Relaxed structures from a DFT study of interstitial Mo in Ge4Se3S (P-1)

They can include metastable forms and reference structures, such as a clean host or a free molecule. Learned potentials proposed many of the starting structures, and made any amorphous part.

A periodic cell (Ge32MoS8Se24, charge -1, atomic moments summing to 0.7 μB), relaxed in r2SCAN+rVV10 with forces of up to 0.17 eV/Å left:
65
Lattice="-11.7588 0.0165 -0.0215 3.5389 -2.9523 -10.8487 -3.7098 -11.5476 0.0072" pbc="T T T"
Ge -1.177 -7.577 -9.865
Ge -6.948 -7.664 -9.572
Ge -11.75 -13.518 -9.539
Ge -5.871 -13.472 -9.522
Se -8.389 -13.727 -9.378
Ge -9.249 -10.621 -9.405
Ge -3.411 -10.406 -9.373
Se -7.198 -5.147 -9.374
Ge -4.598 -4.781 -9.435
Ge 1.175 -4.886 -9.301
Se -2.508 -13.846 -9.235
Se -0.029 -10.998 -9.226
Se -5.915 -10.909 -9.217
Se -9.431 -8.065 -9.249
Se -3.512 -7.889 -8.995
Se -1.371 -5.253 -8.918
Se -0.608 -8.058 -7.283
S -8.86 -10.984 -7.077
S -4.481 -4.837 -7.126
Se -7.503 -2.321 -7.065
S -2.986 -10.901 -7.045
Se -6.647 -8.024 -6.993
S -9.98 -5.159 -7.038
Se -1.719 -2.193 -6.976
Ge -7.428 -4.878 -6.866
Ge -4.952 -2.003 -6.852
Ge -2.92 -13.328 -6.746
Ge -6.53 -10.575 -6.738
Ge -0.607 -10.564 -6.745
Ge -9.899 -7.542 -6.732
Mo -2.558 -6.441 -6.728
Ge -4.501 -7.567 -5.769
Ge -1.717 -4.394 -5.599
Ge -1.843 -7.097 -4.449
Ge 0.479 -3.947 -4.318
Ge -8.845 -1.327 -4.251
Ge -6.802 -12.597 -4.174
Ge -4.289 -9.8 -4.205
Ge -10.22 -9.728 -4.176
Ge -8.112 -6.904 -4.116
Ge -5.878 -3.722 -4.146
Se -4.262 -12.393 -3.895
S -1.922 -9.446 -3.9
Se -11.218 -6.487 -3.91
S -3.17 -3.457 -3.868
Se -10.107 -12.248 -3.82
S -7.858 -9.311 -3.798
Se -5.627 -6.312 -3.824
S -8.42 -3.664 -3.833
Se -2.492 -6.468 -2.01
Se -11.837 -3.643 -1.814
Se -10.772 -9.336 -1.686
Se -4.86 -9.312 -1.742
Se -9.4 -0.75 -1.742
Se -8.366 -6.46 -1.6
Ge -2.581 -3.944 -1.557
Se -5.868 -3.513 -1.571
Se -3.503 -0.646 -1.645
Ge -13.276 -9.768 -1.491
Ge -7.378 -9.658 -1.43
Ge -4.903 -6.813 -1.357
Ge -8.424 -3.882 -1.444
Ge -0.138 -1.14 -1.398
Ge -10.881 -6.79 -1.346
Ge -6.011 -0.975 -1.293
